Computed values

K₃O₈V₃ (P-3m1)
functional: r2SCAN+U
volumetric strain ΔV/V_0 due to filling with Li: 2.7 %
average Li insertion potential vs. Li metal: 1.17 V
decomposition energy after filling with lithium (negative if stable): 58 meV atom⁻¹
incorporated Li content x (atoms/f.u.): 1
mean binding energy of lithium atoms in the host's interstices: 1.17 eV